bare W(110), reaction Hf(NMe2)4 → Hf(NMe2)3* + NMe2* (Hf(NMe2)4 = tetrakis(dimethylamido)hafnium) at a full inhibitor layer of imidazole (bound by imidazole → C3H3N2* + ½ H2; 6.1 per nm²), less one molecule per cell,, 1.48 nm² cell by optB88-vdW//r2SCAN+rVV10 (remark: not checked against measurements; the inhibitors move aside, over an unknown barrier) -> apparent activation energy relative to the separated reactants 1.90 eV, activation barrier relative to the adsorbed state 3.18 eV, TS energy on the inhibited surface relative to that on the uninhibited surface, each at its best site 4.86 eV, ΔE_rxn (separated reactants → adsorbed products) 1.52 eV
bare Ru(10-10), MoCl5 adsorbed on a full inhibitor layer of aniline (bound by aniline → C6H6N* + ½ H2; 3.3 per nm²), 0.92 nm² cell, gas at 10 Pa by transition-state theory on r2SCAN+rVV10 (remark: not checked against measurements; each molecule is taken to wait as the bound ion; r2SCAN+rVV10's magnetism here may be an artefact; the adsorbed precursor is ionized, so this holds only at about one per cell; with estimated vibrations) -> log10 of the equilibrium site occupancy (fraction of sites) by the intact molecule at 400 °C, neglecting reactions 0.0
amorphous SiO2 with 4.1 OH per nm², reaction O-H* + SiH2I2 → O-SiH2I* + HI at a full inhibitor layer of (dimethylamino)trimethylsilane (bound by SiMe3(NMe2) + H* → SiC3H9* + C2H7N; 2.8 per nm²), less one molecule per cell,, 1.45 nm² cell, gas at 10 Pa by transition-state theory on HSE06-D3(BJ)//r2SCAN+rVV10 (remark: not checked against measurements; from a constrained structure, not a true saddle; one patch of a glass that a learned potential made; the slab has a lower form; with estimated vibrations) -> Arrhenius Ea of the reaction from the adsorbed state at 400 °C 0.90 eV, base-10 logarithm of the unimolecular rate constant from the adsorbed state in s⁻¹ at 400 °C 5.3, log10 kr (reverse reaction, kr in s⁻¹) at 400 °C 5.4, lg of the reactive collision probability at the surface at 400 °C -7.4
bare copper(111), reaction Ru(EtCp)2 → Ru(EtCp)* + EtCp* (Ru(EtCp)2 = bis(ethylcyclopentadienyl)ruthenium) at a full inhibitor layer of butylsilane (bound by SiH3(nBu) → SiC4H11* + ½ H2; 6.1 per nm²), less one molecule per cell,, 1.48 nm² cell, gas at 10 Pa by transition-state theory on r2SCAN+rVV10 (remark: not checked against measurements; a surface atom is drawn up, over an unknown barrier; from a constrained structure, not a true saddle; its electronic state is in doubt; with estimated vibrations) -> log10 of the forward prefactor in s⁻¹ at 250 °C, with the adsorbed state as the initial state 13.9, base-10 logarithm of the unimolecular rate constant from the adsorbed state in s⁻¹ at 250 °C -37.9